DFT results

* SrPt2InSn (P21/m): r2SCAN calculated band gap with spin-orbit coupling 0.00 eV
* Ba2SrBiO6 (R-3): r2SCAN Curie temperature 94 K, mean field temperature 121 K, Curie Weiss temperature 121 K, magnon bandwidth 521 meV